Simulation summary

- (101) surface of α-cristobalite SiO<sub>2</sub> with a single-silanol density of 4.9 nm⁻², etch step (*O)3Si(NH2) + HF(g) + H2O(g) → (*O)2SiF(NH2) + *OH + H2O(g) (HF breaking the Si-O back bond, with H2O as the proton's relay), 1.63 nm² cell: HSE06-D3(BJ)//r2SCAN+rVV10 with a ωB97M-V cluster correction (remark: not checked against measurements) total adsorption energy of the two co-adsorbed reactants (negative for exothermic adsorption) -1.23 eV, ΣE(isolated products) − ΣE(isolated reactants) 0.30 eV, reaction energy ΔE<sub>r</sub> (free reactants to adsorbed products, desorption excluded) -0.21 eV